DFT results

With r²SCAN, we obtain for Ni3CoSi4 (Pm) a density of 6.11 g/cm³, an energy above competing phases of 8 meV/atom, a cohesive energy of 5.14 eV/atom and a states at Fermi level of 0.25 per eV per atom.

Calculations on ordered CdTe0.75Se0.25 (Pmm2) with r²SCAN+rVV10 yield a density of 5.74 g/cm³, an energy above competing phases of 8 meV/atom and a cohesive energy of 2.50 eV/atom.

With r²SCAN, we obtain for Ni9Mg5P7 (P-6) a density of 5.36 g/cm³, an energy above competing phases of 3 meV/atom, a cohesive energy of 4.17 eV/atom and a states at Fermi level of 0.48 per eV per atom.

Calculations on CuZrGeSi (P4/nmm) with r²SCAN yield a density of 6.62 g/cm³, an energy above competing phases of 17 meV/atom, a cohesive energy of 5.06 eV/atom and a states at Fermi level of 0.38 per eV per atom.

With r²SCAN, we obtain for Ta2HfN (P4/nmm) a density of 15.23 g/cm³, an energy above competing phases of 54 meV/atom, a cohesive energy of 7.68 eV/atom and a states at Fermi level of 0.58 per eV per atom.

Calculations on Fe7Al (I4/mmm) with r²SCAN yield a density of 7.31 g/cm³, an energy above competing phases of 5 meV/atom, a cohesive energy of 4.63 eV/atom and a states at Fermi level of 0.45 per eV per atom.

Calculations on tetragonal yttrium digermanate with r²SCAN yield a density of 5.02 g/cm³, an energy above competing phases of 8 meV/atom and a cohesive energy of 6.11 eV/atom.

Calculations on MnNi2Te3 (P21/m) with r²SCAN yield a density of 6.58 g/cm³, an energy above competing phases of 47 meV/atom, a cohesive energy of 3.51 eV/atom and a states at Fermi level of 0.64 per eV per atom.

With r²SCAN, we obtain for GaBe2CuS4 (I-4) a density of 3.55 g/cm³, an energy above competing phases of 16 meV/atom and a cohesive energy of 4.22 eV/atom.

Calculations on zircon-type scandium orthoarsenate with r²SCAN yield a density of 4.41 g/cm³, an energy above competing phases of -117 meV/atom and a cohesive energy of 5.51 eV/atom.

Calculations on ordered CdGeAs1.5P0.5 (C2) with r²SCAN+rVV10 yield a density of 5.37 g/cm³, an energy above competing phases of 2 meV/atom and a cohesive energy of 3.08 eV/atom.

With r²SCAN, we obtain for W7Ti8 (P42/mnm) a density of 11.38 g/cm³, an energy above competing phases of 122 meV/atom, a cohesive energy of 6.14 eV/atom and a states at Fermi level of 0.70 per eV per atom.